HSE06@PBE run on Sn2GeSiO8 in Cmmm finished: computed band gap = 3.28 eV
DFT-PBE run on Li3NaH8N4 in C2, at 4.5 GPa finished: computed band gap = 3.27 eV
DFT-PBEsol run on trigonal ZrLi2F6, -0.5% equibiaxial strain in (0001) finished: ε⊥ (normal to the (0001) plane) = 0.375 %
SevenNet-l3i5 (machine-learned potential) run on NbZr2HfSe8 in Pmm2 finished: V/N = 23.8 Å³/atom
DFT-PBEsol run on TiLi2Al in Fm-3m (remark: without LO-TO splitting) finished: highest optical phonon frequency at Γ = 474 cm-1
MACE-MPA-0 (machine-learned potential) run on NbTaO5 in Pm, under uniaxial strain of +3% in the [001] direction, other dimensions fixed (remark: doubtful) finished: E_strained − E_unstrained = 11.54 meV per atom, uniaxial tensile stress (negative in compression) = 8.148 GPa
DFT-r2SCAN run on Be2CaAs2 in P-3m1, under uniaxial strain of +2% in the [0001] direction (remark: without LO-TO splitting) finished: highest optical phonon frequency at Γ = 462 cm-1
rSCAN run on Pb2NaCsI6 in P4/mmm (remark: doubtful: it includes the strain energy of another functional's geometry) finished: formation energy = -1.12 eV/atom
DFT-PBE run on Ga2AlN3 in P-3m1 finished: average electron effective mass = 0.27 m₀
DFT-PBE run on SnCdF6 in R-3, +4.5% (0001) biaxial strain, out-of-plane dimension fixed (remark: doubtful) finished: E_strained − E_unstrained = 4.393 meV per atom
rev-vdW-DF2 run on GeSc2Sb2Te7 in P3m1 finished: V/N = 30.3 Å³/atom
DFT-PBE run on NaCl-type BiSc finished: V/N = 27.7 Å³/atom